formula & system & functional & remark & E_bind(H) w.r.t. H_i 7.2 Å into 4H-SiC, positive if bound, EF at VBM(4H-SiC) [eV] & energy to release H into an interstitial site 7.2 Å into 4H-SiC, Fermi level mid-gap in 4H-SiC [eV] & hydrogen binding energy (> 0 if bound) relative to the interstitial 7.2 Å within 4H-SiC, EF at the CBM of 4H-SiC [eV] \\
\hline
complex of added hydrogen and a trivalent carbon center (back-bonded to three Si) near the interface in structural model 4 of SiO2-covered polar-face 4H-SiC & 0.9 Å into the 4H-SiC from interface 2, the C face, (000-1), of 4H-SiC against SiO2 & HSE06 & one site in one model; a lower structure may be missing; this method missed its lab check & 2.76 & 4.33 & 1.73 \\